Calculated properties

Formula  System  Method  Remark  Segregation energy from a substitutional site in bulk NiSi2 (negative if bound) (most stable site) [eV]
antimony substituted for silicon at the coincidence interface between silicon-terminated NiSi2(111) and tantalum-terminated WC-structured TaN(0001)  one solute per 0.88 nm² of interface, lattice-matched at 7:12 surface cells with a 10.9° twist, mismatch strain of -1% and -1% taken up by TaN  RPBE  not checked against measurements; an idealized interface, with no sites tried inside the TaN  -0.85